Computed values

CaMg2Sb2 (P-3m1) by LDA (VWN) -> hole mass (harmonic mean over directions) 0.202 m_e
Na2CuCl3 (P-3m1) by PBEsol (remark: doubtful) -> hole mass (harmonic mean over directions) 2.786 m_e